{"formula": "interfacial Co in the Cu(111)/TaN(111) coincidence cell (rocksalt TaN terminated by Ta)", "case": "one solute atom per 0.72 nm², with TaN strained -2.3% and -2.3% to fit a 13:9 surface-cell match at 13.9° rotation", "xc": "RPBE", "remark": "not checked against measurements; an idealized interface, with no sites tried inside the TaN; the partner has distorted", "minimum segregation energy over all sites, relative to a substitutional site in bulk Cu (negative if bound) [eV]": -0.38}
{"formula": "Co solute at the fcc Cu Σ5 (001) twist grain boundary", "case": "Γ = 1/0.64 atoms/nm²", "xc": "DFT (PBEsol)", "remark": "the same calculation in r2SCAN missed its lab check", "minimum segregation energy over all sites, relative to a substitutional site in bulk Cu (negative if bound) [eV]": 0.17}
{"formula": "Mg at the coincidence interface of Cu(111) with Si-terminated 3C-SiC(111)", "case": "one solute atom per 0.72 nm², matched at 13:9 surface cells, rotated by 13.9°, SiC strained by -1.4% and -1.4%", "xc": "DFT (r2SCAN)", "remark": "not checked against measurements; an idealized interface, with no sites tried inside the SiC", "minimum segregation energy over all sites, relative to a substitutional site in bulk Cu (negative if bound) [eV]": -0.27}
{"formula": "Bi solute atom at a CSL interface of Cu(111) and Ru(0001)", "case": "one solute per 0.72 nm² of interface, lattice-matched at 13:12 surface cells with a 16.1° twist, mismatch strain of -2.7% and -2.7% taken up by Ru", "xc": "RPBE", "remark": "not checked against measurements; an idealized interface, with no sites tried inside the Ru", "minimum segregation energy over all sites, relative to a substitutional site in bulk Cu (negative if bound) [eV]": -0.48}
{"formula": "Zn segregant at the O-terminated Cu(111)/SiO2(0001) coincidence interface (SiO2 as α-quartz)", "case": "one solute atom per 0.66 nm², with SiO2 strained 2.8% and 2.8% to fit a 4:1 surface-cell match at 0° rotation", "xc": "DFT (PBEsol)", "remark": "not checked against measurements; an idealized interface, with no sites tried inside the SiO2", "minimum segregation energy over all sites, relative to a substitutional site in bulk Cu (negative if bound) [eV]": -0.21}
{"formula": "Co at the coincidence interface of Cu(001) with TiN(001)", "case": "one solute atom per 0.83 nm², matched at 13:9 surface cells, rotated by 33.7°, TiN strained by 1.5% and 1.5%", "xc": "RPBE", "remark": "not checked against measurements; an idealized interface, with no sites tried inside the TiN", "minimum segregation energy over all sites, relative to a substitutional site in bulk Cu (negative if bound) [eV]": -0.51}